First-principles data

hybrid DFT (HSE06) run on interstitial O near the a-SiO₂/a-InGaZnO₄ interface in structure model 2, a-SiO₂ side, 1.1 Å from interface 2, nearest neighbors 1 In and 1 O (q = +1), 3 In (q = -2) (remark: one site in one model; a metastable level; the glass itself may hold the carrier; includes a wider rearrangement of the stack; the defect moves or rebonds away from this site; not converged with the cell's size; this method missed its lab check) finished: -1/-2 trap level above the valence band edge of amorphous SiO₂ = 1.70 eV, (-1/-2) charge transition level below the CBM of amorphous SiO₂ = 5.77 eV
hybrid DFT (HSE06) run on N on O's site near the interface of SiO2 on the polar faces of Al0.25Ga0.75N, 1.1 Å into the amorphous SiO2 from interface 1, the metal face, (0001), of Al0.25Ga0.75N against SiO2, at a site bonded to 1 Al + 1 Si (remark: one site in one model; this method missed its lab check) finished: +1/0 trap level above the valence band edge of amorphous SiO₂ = 2.67 eV, (+1/0) charge transition level below the CBM of amorphous SiO₂ = 4.81 eV, trap energy E_T − E_V for the 0/-1 transition, with respect to the Al₀.₂₅Ga₀.₇₅N valence band = 2.64 eV, E_CBM(Al₀.₂₅Ga₀.₇₅N) − ε(0/-1) = 1.08 eV, 0/-1 trap level above the valence band edge of amorphous SiO₂ = 3.63 eV, (0/-1) charge transition level below the CBM of amorphous SiO₂ = 3.84 eV